r2SCAN predicts that a neutral phosphorus vacancy (V_P) (next to 1 Al and 3 In) in Al2In2N3P (space group Pm, #6) (32-site supercell, all Δμ = 0 relative to the elemental phases) has a defect formation enthalpy ΔHf of 0.22 eV.